Computed values

Crystal, System, Theory, Remark, E_HOMO vs. vacuum level on the side with the atom [eV], Lowest unoccupied level relative to vacuum on the atom side [eV]
"Na adatom on freestanding pristine 1H-WSe2 monolayer, biaxially stretched by 6%", "adsorbed state, 81-atom supercell of the sheet", HSE06+rVV10 on r²SCAN+rVV10 geometries, the spin state depends on the k-mesh, -4.17, -3.89
"Ca single atom on pristine 1H-phase MoSe2 monolayer, free-standing", "adsorbed state, 81-atom supercell of the sheet", r²SCAN+rVV10, the spin state depends on the k-mesh, -3.67, -3.59
"one V atom on free-standing monolayer 1T-PtS2 with two S vacancies, one in each face and as close as they can be", "where it lands, in a periodic sheet of 46 atoms", HSE06+rVV10 on r²SCAN+rVV10 geometries, -, -6.20, -4.73
single Pb atom on suspended single-layer GaS with one V_S in the top face, "as adsorbed, incident from above, supercell with 63 atoms in the sheet", HSE06+rVV10 on r²SCAN+rVV10 geometries, -, -5.63, -4.42
one Ca atom on substrate-free monolayer 1H-WS2 with an isolated O_S point defect in the top S sublayer, "as adsorbed, incident from above, supercell with 81 atoms in the sheet", r²SCAN+rVV10, the spin state depends on the k-mesh, -3.65, -3.57
one Re atom on free-standing monolayer 1H-MoSe2 with one Se vacancy in the upper face, "where it lands from above, in a periodic sheet of 80 atoms", HSE06+rVV10 on r²SCAN+rVV10 geometries, -, -5.62, -3.82